Calculated properties

Calculations on Ag₂ZrS₃ [C2/m] with r²SCAN yield an energy above hull of 29 meV/atom, a cohesive energy of 4.31 eV/atom and a density of 5.15 g/cm³.
With r²SCAN, we obtain for ordered Mg₀.₁₂₅Cd₀.₈₇₅O [P3m1] an electron density of states mass of 0.13 m_e, an effective density of conduction states at 300 K of 1.2e+18 per cm³, a distance to the next conduction band of 4.08 eV, a hole mass of 2.0 m_e, a hole density of states mass of 3.2 m_e and an effective density of valence states at 300 K of 1.5e+20 per cm³.
Calculations on Ag3PbCl8 [Cm] with r2SCAN+rVV10 yield a band centre from the Fermi level (filled shells, Cl 3p) of -2.59 eV.
With HSE, we obtain for C₆H₆CuN₂O₄ [C2/c] a calculated least direct gap of 3.77 eV.